First-principles data

[vdW-DF-cx] Mg3Y (I4/mmm, No. 139): mean atomic volume = 24.6 Å³ per atom
[r²SCAN] GePtO4 (I41md): electron effective mass = 0.46 m0
[HSE06+D3(BJ)] IBr (Cmcm, No. 63): calculated band gap = 2.39 eV
[HSE06] Ta3VNb2Ru2 (Fmmm): mean atomic volume = 16.0 Å³ per atom
[r²SCAN+D3(BJ)] Kr (Pm-3n, No. 223), at 6 GPa (remark: without LO-TO splitting): highest Γ-point phonon frequency = 186 1/cm
[HISS] BeHgGeSe4 (I-4, No. 82): mean atomic volume = 23.9 Å³ per atom
[r²SCAN+D4] RbKAuAs (Ama2, No. 40), at 3 GPa: mean atomic volume = 27.8 Å³ per atom
[GGA-PBEsol] Ge5SSeTe3 (Cm, No. 8): formation enthalpy = -0.15 eV atom⁻¹
[optB88-vdW] Cd2Zn3STe4 (R3m, No. 160): mean atomic volume = 29.9 Å³ per atom
[GGA-PBEsol] Y3Sc3AuSi2 (P-62m, No. 189): near-Fermi-level density of states (DOS, window half-width ≈ 0.2 eV) = 1.672 states/eV per atom, polycrystalline shear modulus in the Voigt-Reuss-Hill approximation = 31.12 GPa, VRH-averaged elastic modulus E = 82.67 GPa, elastic stiffness c11 = 111.6 GPa, elastic stiffness c12 = 67.68 GPa, elastic stiffness c13 = 66.33 GPa
[r²SCAN] ordered ZnSe0.25Te0.75 (P3m1, No. 156): formation enthalpy = -0.61 eV atom⁻¹
[optPBE-vdW] Na2Pd3O4 (Immm, No. 71), uniaxial strain ε = -2% along [001]: E_strained − E_unstrained = 1.925 meV atom⁻¹, σ_uniaxial (tensile > 0) = -2.277 GPa
[r²SCAN] ScPtPdIn (F-43m), -3.6% biaxial strain in the (111) plane: mean atomic volume = 16.8 Å³ per atom
[r²SCAN] Mg3Zn3S2TeSe3 (Cm, No. 8): ε_∞ (isotropic average) = 5.223, long-wavelength index of refraction (isotropic average) = 2.285
[HSE06] BaSbO3 (P-1): polycrystalline shear modulus in the Voigt-Reuss-Hill approximation = 25.23 GPa, VRH-averaged elastic modulus E = 71.30 GPa, highest zone-center phonon frequency of the computed cell = 645.9 1/cm, Poisson's ratio (Hill) = 0.413, longitudinal wave velocity of the polycrystalline aggregate = 5.036 km s⁻¹, speed of sound (shear waves, polycrystal) = 1.937 km s⁻¹
[PET-OMat-S (machine-learned potential)] BeMg2O3 (Imm2): bulk elastic modulus = 133 GPa